DFT results

Q: What does PBEsol give for Ti₂MoSn (No. 131) (remark: doubtful: the cell is unstable against strain in DFT)?
A: The elastic constant C11 is -46.22 GPa, the elastic constant C12 is 403.4 GPa, the elastic constant C13 is 107.2 GPa, the elastic constant C33 is 283.9 GPa and the elastic constant C44 is 10.88 GPa.

Task: estimate the HSE06 result for Ba3Mg3In2Ga (P-62m).
Answer: elastic constant C11 32.01 GPa, elastic constant C12 11.93 GPa, elastic constant C13 27.68 GPa, elastic constant C33 33.43 GPa and elastic constant C44 18.44 GPa

Q: What does SevenNet-l3i5 (machine-learned potential) give for TaNb₆ (No. 139)?
A: The elastic constant C11 is 228.4 GPa, the elastic constant C12 is 154.0 GPa, the elastic constant C13 is 154.2 GPa, the elastic constant C33 is 231.1 GPa and the elastic constant C44 is -1.19 GPa.

Task: estimate the PBEsol result for BaCa3O4 (Pm-3m) (on the lattice of SrCa3O4) (remark: doubtful: two programs disagree under PBEsol).
Answer: elastic constant C11 291.2 GPa, Poisson's ratio (Hill average) 0.296 and longitudinal speed of sound in a polycrystal 7.235 km/s

Task: estimate the r2SCAN result for YbBiO4 (I41/amd) (remark: doubtful: the cell is unstable against strain in DFT).
Answer: elastic constant C11 212.2 GPa, elastic constant C12 58.22 GPa, elastic constant C13 94.69 GPa, elastic constant C33 303.2 GPa and elastic constant C44 52.29 GPa

Q: What does r2SCAN give for Mo (No. 139) (remark: doubtful: the cell is unstable against strain in DFT)?
A: The elastic constant C11 is 459.2 GPa, the elastic constant C12 is 175.3 GPa, the elastic constant C13 is 161.6 GPa, the elastic constant C33 is 371.0 GPa and the elastic constant C44 is 35.58 GPa.

Task: estimate the CHGNet 0.3.0 (machine-learned potential) result for Ba₃ScCo₂O₉ (No. 164).
Answer: elastic constant C11 48.11 GPa, elastic constant C12 192.9 GPa, elastic constant C13 70.85 GPa, elastic constant C33 179.6 GPa and elastic constant C44 -136.2 GPa

Q: What does PBEsol give for LuKO₂ (No. 166) (remark: doubtful: the cell is unstable against strain in DFT)?
A: The elastic constant C11 is 164.4 GPa, the elastic constant C12 is 41.83 GPa, the elastic constant C13 is 23.48 GPa, the elastic constant C33 is 248.7 GPa and the elastic constant C44 is -27.79 GPa.

Task: estimate the PET-OMat-S (machine-learned potential) result for WTa₂Co (No. 166).
Answer: elastic constant C11 217.1 GPa, elastic constant C12 260.0 GPa, elastic constant C13 148.2 GPa, elastic constant C33 340.8 GPa and elastic constant C44 -1151 GPa

Q: What does SG4 give for MgTaBi (No. 129) (remark: doubtful: the cell is unstable against strain in DFT)?
A: The elastic constant C11 is 85.61 GPa, the elastic constant C12 is 110.8 GPa, the elastic constant C13 is 46.61 GPa, the elastic constant C33 is 131.4 GPa and the elastic constant C44 is 8.75 GPa.

Task: estimate the r2SCAN result for Sc5PdSi4 (P4/mmm) (remark: doubtful: the cell is unstable against strain in DFT).
Answer: elastic constant C11 67.37 GPa, elastic constant C12 164.4 GPa, elastic constant C13 61.93 GPa, elastic constant C33 138.9 GPa and elastic constant C44 -36.20 GPa

Task: estimate the r2SCAN result for TiMoCo₈Al₂ (No. 156) (remark: doubtful).
Answer: elastic constant C11 227.0 GPa, elastic constant C12 192.3 GPa, elastic constant C13 137.0 GPa, elastic constant C33 305.4 GPa and elastic constant C44 -19.07 GPa

Q: What does MACE-MPA-0 (machine-learned potential) give for MoMnCrO6 (P312) (remark: not the ground state)?
A: The elastic constant C11 is -3.51 GPa, the elastic constant C12 is 428.8 GPa, the elastic constant C13 is 150.5 GPa, the elastic constant C33 is 290.0 GPa and the elastic constant C44 is -241.9 GPa.

Task: estimate the MACE-MPA-0 (machine-learned potential) result for CuPO3 (P42/mnm).
Answer: elastic constant C11 38.91 GPa, elastic constant C12 26.95 GPa, elastic constant C13 58.57 GPa, elastic constant C33 120.2 GPa and elastic constant C44 -0.15 GPa

Q: What does PET-OMat-S (machine-learned potential) give for Hf₃Rh (No. 223) (remark: doubtful: the cell is unstable against strain in DFT)?
A: The elastic constant C11 is 162.2 GPa, the elastic constant C12 is 112.8 GPa and the elastic constant C44 is -31.80 GPa.

Task: estimate the MACE-MPA-0 (machine-learned potential) result for NbAg3 (Fm-3m).
Answer: elastic constant C11 100.3 GPa, elastic constant C12 102.5 GPa and elastic constant C44 80.64 GPa